At the r2SCAN+rVV10 level, GaCl3 adsorbed on a full inhibitor layer of (dimethylamino)trimethylsilane (bound by SiMe3(NMe2) + H* → SiC3H9* + C2H7N; 2.8 per nm²), less one molecule per cell, on amorphous SiO2 with 4.1 OH/nm² (in-plane cell area 1.45 nm²) (remark: one patch of a glass that a learned potential made; the slab has a lower form) shows a d(Ga_ads–O_surf), shortest of 2.01 Å, a height of the precursor Ga atom above the topmost heavy atom of the undisturbed layer of -0.3 Å and a Bader charge of the adsorbate of -0.08 e.